Simulation summary

tetragonal ZrInN₂ (space group #129); PBEsol; calculated band gap Eg: 0.00 eV
hexagonal SnZnS₂ (space group #186); rVV10; G_VRH: 16.08 GPa; Young's modulus E in the Hill approximation: 42.60 GPa; elastic constant C11: 75.70 GPa; elastic constant C12: 35.68 GPa
rhombohedral InSbTe₂ (112̄0) (space group #160), slab thickness = 6.4 Å; WC (remark: doubtful: it includes the strain energy of another functional's geometry); surface energy γ: 0.40 J/m²
monoclinic LaY₂Fe₂Ni₇ (space group #5); PBEsol+DMFT; largest persistent d-electron local moment in the paramagnet: 2.026 Bohr magnetons; maximum instantaneous local moment of a d shell: 2.436 Bohr magnetons
trigonal MgMnTeO₆ (space group #149); PBEsol+DMFT (remark: not the ground state); largest persistent d-electron local moment in the paramagnet: 2.961 Bohr magnetons; maximum instantaneous local moment of a d shell: 3.160 Bohr magnetons
Cd3Zn2Se2Te3 (space group Imm2), (100) surface, 8.7 Å film; HISS; calculated band gap Eg: 2.43 eV
LuVO4 (space group C2/c), Na substituting for V, 1 in 4; PBEsol; total spin moment per cell: 4 Bohr magnetons; maximum spin magnetic moment on a single atom: 0.614 Bohr magnetons
Ba2PtPd (space group P21/m), (010) surface, 6.9 Å film; LDA; electron work function: 2.93 eV
ScAgSe2 (space group P212121); CHGNet 0.3.0 (machine-learned potential); volume: 22.9 Å³/atom
hexagonal Y₃PtAl₃Ge₂ (space group #189), neutral Ge vacancy, 27-atom cell, chemical potentials of the pure elements; optPBE-vdW (remark: doubtful: it includes the strain energy of another functional's geometry); formation energy E_f: 1.97 eV
LaPo (space group Fm-3m); PBEsol; volume: 35.0 Å³/atom
tetragonal Sr₄Ti₂MoRuO₁₂ (space group #139); HSE06; θD from elastic constants: 613.3 K
hexagonal BiSF (space group #186), neutral S interstitial, 24-atom cell, chemical potentials of the pure elements; SCAN (remark: doubtful: it includes the strain energy of another functional's geometry); formation energy E_f: 0.84 eV
tetragonal SrRh₂Ga₂ (space group #139); PBEsol; average DOS within approximately ±0.4 eV of the Fermi level: 0.356 states/eV per atom
Mg2CdSn3O6 (space group P1), N substituting for O (site 2 of 3), 1 in 12; r2SCAN+D3(BJ); total spin moment per cell: 1 Bohr magnetons; maximum spin magnetic moment on a single atom: 0.305 Bohr magnetons
orthorhombic Li₄CuNBr₂ (100) (space group #71), slab thickness = 7.3 Å; PBEsol; E_vac − E_CBM: 3.06 eV
cubic TiCoNiZn (space group #216); SevenNet-l3i5 (machine-learned potential) (remark: without LO-TO splitting); maximum zone-center phonon frequency (no LO-TO splitting): 213 cm-1
rhombohedral In₂Al₅P₂As₅ (space group #160); LDA (remark: doubtful: it includes the strain energy of another functional's geometry); ΔEf: -0.40 eV per atom
rhombohedral Ba₂PtSi (space group #160), neutral Si vacancy, cell size N_atoms = 28; r2SCAN+SOC; average DOS within approximately ±0.4 eV of the Fermi level: 0.761 states/eV per atom
Ca2MgPd2 (space group Immm); r2SCAN; a: 4.314 angstrom; cell parameter along the b axis: 5.903 angstrom; unit-cell edge length c: 8.914 angstrom; ρ: 4.642 g/cm^3; mean NN distance: 2.839 angstrom; shortest interatomic distance d_min: 2.664 angstrom
Ag3Al4 (space group R3), neutral Al interstitial, 28-atom cell, Al-rich; r2SCAN; formation energy E_f: 2.41 eV
monoclinic NbW₃S₃Se₅ (space group #8), neutral Se vacancy (site 5 of 5), 24-atom cell, chemical potentials of the pure elements; rMS-RPBEl (remark: doubtful: it includes the strain energy of another functional's geometry); formation energy E_f: 2.28 eV
InSb-IV (space group #63), Ag at the In position (site 2 of 2), site fraction 1/12; GAM; average DOS within approximately ±0.4 eV of the Fermi level: 0.389 states/eV per atom
Ba4IrRh3Sb4F4 (space group I-42m); r2SCAN; volume: 22.8 Å³/atom